DFT results

Task: estimate the DFT-PBEsol result for MgTiNi2Bi2(11-20) surface (R3m, no. 160) (t_film = 8.6 Å) (remark: doubtful: the gap is so narrow that the bands may be crossed or inverted).
Answer: computed minimum direct energy gap 0.111 eV